Within PBEsol, the calcium copper arsenide CaCuAs in P-62m is found to have a relative energy vs. the P63/mmc polymorph of 76.17 meV per atom.

PdTe in P63mc was studied in PET-OMAD-S (machine-learned potential) (remark: doubtful: it relaxed to a cell whose proportions differ from the given one's by over 8%), where its relative energy vs. the P63/mmc polymorph equals 274.2 meV per atom.

Within SevenNet-0 (machine-learned potential), the Sc-Ga compound Sc3Ga in I4/mmm (remark: doubtful: it relaxed to a cell whose proportions differ from the given one's by over 8%) is found to have a relative energy vs. the P63/mmc polymorph of 21.59 meV per atom.

D03 GaMn3 in Fm-3m was studied in r2SCAN (remark: not the ground state), where its relative energy vs. the P63/mmc polymorph equals 66.50 meV per atom and its polycrystalline Poisson's ratio ν (Hill average) equals 0.301.

Within HSE06, the Ca-Tl-Bi compound CaTl2Bi2 in Cmcm is found to have a relative energy vs. the P63/mmc polymorph of -71.33 meV per atom.

B1 hafnium(III) nitride was studied in PBEsol (remark: doubtful), where its relative energy vs. the P63/mmc polymorph equals -34.52 meV per atom.

HgTe in F-43m was studied in PET-OMAD-S (machine-learned potential), where its relative energy vs. the P63/mmc polymorph equals -113.9 meV per atom.

LiS (dilithium disulfide) in F-43m was studied in LDA (remark: doubtful: it includes the strain energy of another functional's geometry), where its relative energy vs. the P63/mmc polymorph equals 704.0 meV per atom.